formula  space group  case  functional  result
ZrTiCo2  P4/mmm  P4/mmm order with 67% unlike pairs  PET-OMat-S (machine-learned potential)  shear modulus (Hill average) 51.00 GPa; Young's modulus (Hill average) 135.4 GPa; highest zone-centre vibration of the computed cell 271.9 cm⁻¹; energy relative to the Fm-3m order 2.637 meV/atom; Poisson's ratio (Hill average) 0.328; longitudinal speed of sound in a polycrystal 5.254 km/s
B4P3As  Amm2  -  GGA-PBEsol  shear modulus (Hill average) 152.9 GPa; Young's modulus (Hill average) 348.9 GPa; Poisson's ratio (Hill average) 0.141; Vickers hardness (empirical estimate) 23.09 GPa; longitudinal speed of sound in a polycrystal 10.03 km/s